Calculated properties

Task: estimate the DFT (PBEsol) result for Fe incorporated on the Rh sublattice in Al<sub>3</sub>Cu<sub>2</sub>RhHf<sub>3</sub> (space group #157) (1 of 6 replaced).
Answer: density of states within about 0.4 eV of the Fermi level 0.683 states/eV per atom